Simulation summary

Crystal & System & Functional & Remark & Infrared intensity (per cell, field normal to the surface) [km/mol] \\
\hline
otherwise H-covered Si(110) & band of the Si-H stretch of SiH bonded to three Si (2 modes per cell) at the reacting site before the step Br* + H* → HBr(g) (at two bonded surface atoms (Ge-Br and Ge-H)), 1.3 nm² cell & rev-vdW-DF2 & not checked against measurements & 9.6 \\
Mo(110) with no preadsorbed species & band of the bend of CH bonded to two C and two Mo (mixed with the bend of CH bonded to two C and Mo; C-C stretch of CH bonded to two C and Mo; the 4th highest in wavenumber of 7 such; 2 modes per cell) at the reacting site after the step RuCp2 → Ru(C5H5)* + C5H5*, cell area 1.1 nm² & rev-vdW-DF2 & not checked against measurements; the product may have lower forms & 0.9 \\